Computed values

compound & system & theory & remark & sum of the two in-plane components of the infrared intensity per cell [km/mol] \\
\hline
dried amorphous SiO$_{2}$ with strained, exposed Si sites and 1.4 free OH/nm² & band of the bend of OH bonded to Si (one mode per cell) at the reacting site before the step O-H* + SiMe3(NMe2) → O-SiMe3* + HNMe2, lateral cell size 1.5 nm² & PBEsol & not checked against measurements; one small patch, and a learned potential made the glass; rough, from few k-points & 280 \\